| Compound | Symmetry | Method | Remark | Excess enthalpy over a mechanical mixture of R-3m Al2HfN2 and R-3m Y2HfN2 [meV/atom] |
|---|---|---|---|---|
| YAl3Hf2N4 | Cm | PET-OMAD-S (machine-learned potential) | doubtful: it includes the strain energy of another functional's geometry | 54.65 |